Computed values

Within GGA-PBEsol, a Li atom occupying a Ge lattice site in WGe<sub>2</sub> (tungsten digermanide) (I4/mmm) (1 out of 18) is found to have a substitution energy of 0.12 eV.
Within PET-OMat-S (machine-learned potential), a Sb atom occupying a S lattice site (site 1 of 2) in SrCa<sub>5</sub>S<sub>6</sub> (strontium calcium sulfide) (C2/m) (1 out of 18) is found to have a substitution energy of 3.96 eV.
An O atom occupying a C lattice site in Nb<sub>3</sub>Al<sub>2</sub>C (niobium aluminum carbide) (P4<sub>1</sub>32) (1 out of 4) was studied in MACE-MPA-0 (machine-learned potential), where its substitution energy equals -1.63 eV.
Within r²SCAN, a Sb atom occupying a Bi lattice site in SrAgBiSe<sub>3</sub> (strontium silver bismuth selenide) (P2<sub>1</sub>/m) (1 out of 4) is found to have a substitution energy of 0.53 eV.
A Pd atom occupying an Al lattice site (4-fold site) in Ca<sub>2</sub>Al<sub>2</sub>O<sub>5</sub> (C2A) (Ima2) (1 out of 8) was studied in r²SCAN, where its substitution energy equals 8.93 eV.
Within GGA-PBEsol, Sr substituting for K (site 2 of 2) in K2CaHfSe4 (P2/m) (1 in 8) is found to have a substitution energy of -1.31 eV.
Within HSE, a S atom occupying a N lattice site in Ti<sub>3</sub>Zn<sub>3</sub>N (titanium zinc nitride) (Fd-3m) (1 out of 4) is found to have a substitution energy of 0.66 eV.
Within SevenNet-l3i5 (machine-learned potential), Eu substituting for Sr (next to 12 Rh and 6 Zn) in Sr2Rh5Zn5 (Pmmm) (1 in 4) is found to have a substitution energy of -0.26 eV.
Within GGA-PBEsol, a Cu atom occupying an Ag lattice site in Ca-Ag-Al compound Ca<sub>2</sub>AgAl<sub>7</sub> (P-4m2) (1 out of 4) is found to have a substitution energy of 0.18 eV.
In substituting for Ge (site 1 of 2) in Al2Ge2O7 (P21/m) (1 in 8) was studied in DFT-LDA (remark: doubtful: it includes the strain energy of another functional's geometry), where its substitution energy equals 2.69 eV.
A Tl atom occupying a Ga lattice site in ordered In<sub>0.5</sub>Ga<sub>0.5</sub>As (R-3m) (1 out of 7) was studied in r²SCAN, where its substitution energy equals 0.56 eV.
S substituting for O (site 4 of 6) in P2WO8 (P-1) (1 in 32) was studied in DFT-LDA (remark: doubtful: it includes the strain energy of another functional's geometry), where its substitution energy equals 4.25 eV.
Co substituting for Ni in SrNiGe3 (I4mm) (1 in 5) was studied in rVV10 (remark: doubtful: it includes the strain energy of another functional's geometry), where its substitution energy equals 0.28 eV.
Within DFT-LDA, an In atom occupying an Al lattice site in AgAlSe<sub>2</sub>O<sub>8</sub> (C2/m) (1 out of 4) (remark: doubtful: it includes the strain energy of another functional's geometry) is found to have a substitution energy of 4.41 eV.
Within PET-OMat-S+D3(BJ) (machine-learned potential), a Ti atom occupying a Zr lattice site in Cs<sub>2</sub>ZrO<sub>3</sub> (cesium metazirconate) (Cmcm) (1 out of 6) is found to have a substitution energy of 0.65 eV.
An As atom occupying a Sb lattice site (site 4 of 5) in Ga<sub>3</sub>Al<sub>3</sub>PSb<sub>5</sub> (Pmm2) (1 out of 10) was studied in mBEEF (remark: doubtful: it includes the strain energy of another functional's geometry), where its substitution energy equals -0.51 eV.
Within GGA-PBEsol, Se substituting for O (site 1 of 9) in breyite (CaSiO3) (P-1) (1 in 36) is found to have a substitution energy of 4.94 eV.
Within HSE, a Te atom occupying a S lattice site in tetragonal yttrium sulfofluoride (1 out of 8) is found to have a substitution energy of 2.24 eV.
A N atom occupying an O lattice site (site 3 of 7) in La<sub>2</sub>Zr<sub>2</sub>GeO<sub>9</sub> (C2/m) (1 out of 18) was studied in r2SCAN+D3(BJ)-ATM, where its substitution energy equals 4.95 eV.
An O atom occupying a S lattice site in La<sub>8</sub>AsTe<sub>4</sub>S<sub>3</sub> (R-3m) (1 out of 6) was studied in mBEEF, where its substitution energy equals -0.38 eV.
Within HSE, an Ag atom occupying a Ca lattice site in Ca<sub>2</sub>SnO<sub>4</sub> (dicalcium stannate) (Pbam) (1 out of 8) (remark: doubtful: it includes the strain energy of another functional's geometry) is found to have a substitution energy of 6.90 eV.
Within GGA-PBEsol, Se substituting for S (3-fold site) in K2SrZn2S4 (C2/m) (1 in 24) is found to have a substitution energy of 0.20 eV.
Within HSE, Ge substituting for Sb in Ti6CSb (R-3) (1 in 4) is found to have a substitution energy of 0.15 eV.
Within rev-vdW-DF2, a Sc atom occupying a Ti lattice site in 1T-titanium(IV) selenide (P-3m1) (1 out of 9) is found to have a substitution energy of -0.60 eV.
A Zn atom occupying a Cu lattice site in Hf-Pd-Cu compound Hf<sub>4</sub>PdCu (Cmmm) (1 out of 6) was studied in r2SCAN+rVV10 (remark: doubtful: it includes the strain energy of another functional's geometry), where its substitution energy equals -0.23 eV.
Within r2SCAN+SOC, a Pd atom occupying a Rh lattice site in Ba-Rh-In compound BaRh<sub>2</sub>In<sub>9</sub> (P6/mmm) (1 out of 4) is found to have a substitution energy of 0.44 eV.
Within AM05, a Pt atom occupying a Ta lattice site in M-type lutetium orthotantalate (1 out of 4) (remark: doubtful: it includes the strain energy of another functional's geometry) is found to have a substitution energy of 10.13 eV.
A F atom occupying an O lattice site (next to 1 Mg, 2 Sn and 1 Zn) in MgZn<sub>3</sub>Sn<sub>2</sub>O<sub>8</sub> (magnesium zinc tin oxide) (C2/m) (1 out of 16) was studied in PBEsol+D3 (remark: doubtful: it includes the strain energy of another functional's geometry), where its substitution energy equals 0.50 eV.
Within HSE, an Al atom occupying a Ga lattice site in In<sub>2</sub>GaSb<sub>3</sub> (indium gallium antimonide) (P2<sub>1</sub>) (1 out of 4) (remark: doubtful: it includes the strain energy of another functional's geometry) is found to have a substitution energy of -0.11 eV.
Within r2SCAN-L, Pd substituting for Ag (10-fold site) in SrAuAg2 (R3m) (1 in 16) (remark: doubtful: it includes the strain energy of another functional's geometry) is found to have a substitution energy of -0.38 eV.
An As atom occupying a S lattice site (site 4 of 5) in W<sub>3</sub>MoS<sub>5</sub>Te<sub>3</sub> (Pm) (1 out of 10) was studied in DFT-LDA (remark: doubtful: it includes the strain energy of another functional's geometry), where its substitution energy equals 1.95 eV.
Within GGA-PBEsol, a Zn atom occupying a B lattice site in chalcopyrite CuBSe<sub>2</sub> (1 out of 8) is found to have a substitution energy of -0.63 eV.